Computed values

Crystal, Space group, Method, Remark, Highest zone-center phonon frequency [cm⁻¹]
BaMgGeO4, "I-4, no. 82", r2SCAN, without LO-TO splitting, 794